DFT results

- ZrSiO$_4$ [I4$_1$/amd], vacancy-H pair (V$_{O}$–H$_{i}$), charge 0, spin 1/2, about Cs symmetry, nucleus: O with 1 Si at 1.63 Å and 2 Zr at 2.18 to 2.20 Å, 2.18 Å from the atom with the most spin: HSE06 (remark: this charge is never the stable one; the sign means little, as η is near 1) C$_Q$(¹⁷O) 2.93 MHz, quadrupolar asymmetry parameter η$_Q$ 0.99
- alpha-Al2O3 [R-3c], Ca on Al's site next to Y on Al's site, charge 0, spin 1/2, about C1 symmetry, nucleus: O with 2 Al at 1.84 to 1.91 Å, 1 Y at 2.10 Å and 1 Ca at 2.23 Å, 2.26 Å from the atom with the most spin: PBEsol on HSE06 geometries (remark: the sign means little, as η is near 1) C$_Q$(¹⁷O) 4.23 MHz